wurtzite AlN with Gd on 8.33% of the cation sites ((0001) film at -3% biaxial strain, one quasi-random Al44Gd4N48 cell, lowest unconstrained path found for polarization reversal in 48 formula units) was studied in HSE06 on r2SCAN+rVV10 geometries (remark: not checked against measurements), where its ferroelectric switching barrier equals 69.5 meV per formula unit.
The etch step (*O)2(*SiH)SiH + HCl(g) → (*O)2SiHCl + *SiH2 (HCl breaking the Si-Si dimer bond; O inserted in two of its back bonds) on dimer-reconstructed Si(100)-(2×1) surface with each dimer atom capped by one H (1.18 nm² cell) was studied in transition-state theory on rev-vdW-DF2//r2SCAN+rVV10 (remark: r2SCAN+rVV10 missed its lab check on barriers), where its log10 of the rate of passing over the activation barrier in s⁻¹ per available site, gas reactant at 1 Torr, 25 °C equals -13.7, its log10 of the rate of passing over the activation barrier in s⁻¹ per available site, gas reactant at 1 Torr, 250 °C equals -6.5, its log10 of the rate of passing over the activation barrier in s⁻¹ per available site, gas reactant at 1 Torr, 600 °C equals -2.6 and its log10 of the rate coefficient in s⁻¹ for crossing the activation barrier from the adsorbed state, 25 °C equals -6.5.
Within r2SCAN+rVV10, a C atom (in C2H3O; bonded to O and C, and to Ni of the surface) of reacted acetic acid (split into C2H3O (on Al and Ni) and OH (on Al and Ni)) on clean (110) surface of NiAl (coverage 1.08 per nm²) (remark: other products may be lower) is found to have a r(C-O) of 1.29 Å, a bond length d(C-C) of 1.50 Å, an adsorbate–surface C–Ni bond length of 1.85 Å and a height above the topmost non-hydrogen atom of the adsorbate-free surface of 1.7 Å.
Within r2SCAN, host O atom near the interface of a-SiO2 on a-InGaZnO4 (4.2 Å into the amorphous InGaZnO4 from interface 1, total charge +1, reaction: O-H → H on another O, sought towards the channel's middle) (remark: one path at one site in one model; not checked against measurements) is found to have a barrier height for the reverse reaction of 0.31 eV.
Within RPBE ΔSCF on r2SCAN+rVV10 geometries, a Cl atom (in Cl2Si; bonded to Si, and to Rh of the surface) of reacted SiH2Cl2 (split into Cl2Si (on Rh) and 2 × H (on Rh)) on bare Rh(111) (coverage 1.01 per nm²) (remark: not checked against measurements; other products may be lower) is found to have a ΔBE(Cl 2p3/2) vs. Cl bonded to Si in SiH2Cl2(g) (adsorbate-free surface work function Φ added) of -2.57 eV.
the asymmetric 69° (-7 -1 -4)/(-1 -2 3) GB in θ-phase CuAl2 was studied in r2SCAN (remark: a lower structure may exist), where its Vxs/A equals -0.02 Å, its smallest distance between two Al atoms equals 2.61 Å, its shortest Al-Cu contact equals 2.36 Å and its smallest distance between two Cu atoms equals 2.36 Å.
Within ωB97M-V/C-PCM//B3LYP-D4, hydrolytic cleavage of the germanium–silicon bond of the SiGe model compound Ge(SiH3)(OH)2-SiH3 by H2O in an aqueous medium (3 further explicit waters, in pure water, associative path) (remark: this method missed its lab check; the change with temperature is unreliable; ωB97M-V's barriers for Ge and SiGe are far above those from measured etch rates) is found to have a log₁₀(k_TST/s⁻¹) per bond (pure H₂O, 80 °C) of -13.0 and a log₁₀(k_TST/s⁻¹) per bond (pure H₂O, 160 °C) of -9.9.
The reaction SiCl2(g) + H* → SiHCl2* (insertion in a surface bond) at a surface Si atom on H-covered Si0.75Ge0.25(001)-2×1, strained to the lattice of Si (−1.0%) (2.36 nm² cell) was studied in r2SCAN+rVV10 (remark: not checked against measurements; one random arrangement of the alloy), where its surface reaction barrier from the adsorbed reactant, E_act equals 0.57 eV, its transition state energy with respect to the isolated reactants equals -0.07 eV, its activation energy for the back reaction equals 1.96 eV and its overall reaction barrier, maximum energy rise from any state to a subsequent state equals 0.57 eV.
BiAlO3 adopting a defect-pyrochlore lattice (stress-free) was studied in LDA (remark: not checked against measurements; the defect-pyrochlore cell's phonons weren't tested), where its total energy referenced to the perovskite polymorph equals 647.7 meV per formula unit.
Within transition-state theory with Eckart tunneling on PBE0-D3(BJ)//ωB97X-D3(BJ) (ωB97X-V for some structures), the addition reaction MoOF4 + CH3OH → Mo(CH3O)(OH)F4 in the gas phase (remark: not checked against measurements; may be far slower at low pressure) is found to have a log10(k∞/cm³ molecule⁻¹ s⁻¹) at 100 °C of -24.4, a log10(k∞/cm³ molecule⁻¹ s⁻¹) at 200 °C of -22.3, a log10(k∞/cm³ molecule⁻¹ s⁻¹) at 300 °C of -20.9 and a log10(k∞/cm³ molecule⁻¹ s⁻¹) at 400 °C of -19.9.
Within transition-state theory on r2SCAN+rVV10, the reaction MoCl5 → MoCl4* + Cl* at a full inhibitor layer of bis(dimethylamino)dimethylsilane (bound by SiMe2(NMe2)2 + H* → SiC4H12N* + C2H7N; 2.3 per nm²), less one molecule per cell, on hydroxylated m-ZrO2(-111) slab carrying 4.5 bridging OH per nm² (1.33 nm² cell, gas at 10 Pa) (remark: not checked against measurements; from a constrained structure, not a true saddle; in the adsorbed product the ligand only bridges to the surface; other bonds change too; the product can fall back, so it assumes a further step that takes 1 s; with estimated vibrations) is found to have a log10 of the net rate per site in s⁻¹ at 250 °C, ignoring competing reactions of -1.6, a log10 of the net rate per site in s⁻¹ at 400 °C, ignoring competing reactions of -1.2 and a log10 of the net rate per site in s⁻¹ at 550 °C, ignoring competing reactions of -1.0.
Within harmonic transition-state theory on rev-vdW-DF2, the elementary step ZnF2* + * → ZnF* + F* on Ir(111) (remark: this method missed its lab check on barriers) is found to have a log10(kf/s⁻¹) at 200 °C of 10.7, a log10(kf/s⁻¹) at 300 °C of 11.0, a log10(kf/s⁻¹) at 400 °C of 11.1, a log10 kb (s⁻¹ per site, unit coverages) at 300 °C of 11.2 and a log10 of the probability of reaction per surface impingement from the gas at 300 °C of 0.0.
Within DD-RSH-CAM, a C interstitial in cubic strontium titanium trioxide in Pm-3m, cubic (remark: the perfect host is probably unstable at 0 K; this charge state isn't settled) is found to have a shortest C–O bond length, q = +4 of 1.26 Å, a shortest C–O bond length, q = -1 of 1.32 Å and a shortest C–O bond length, q = -2 of 1.40 Å.
Within HSE06, Mg on Zr's site in HfZrO4 in P-1 (an ordered alloy) (remark: a charge may not be stable; the host's gap may be too narrow) is found to have a double donor level (+2/+1) above Ev of 0.26 eV and a double donor level (+2/+1) below Ec of 5.19 eV.
Within ωB97X-D3(BJ), gaseous S2F10 (name: disulfur decafluoride) is found to have a length of the shortest S-F bond of 1.570 Å, a longest S–F bond length of 1.582 Å and a d(S–S) of 2.271 Å.
Within rev-vdW-DF2, the elementary step CHCHO* + * → C2H2* + O* on Mo(111) (remark: this method missed its lab check) is found to have an Ea from the adsorbed reactant of 0.66 eV.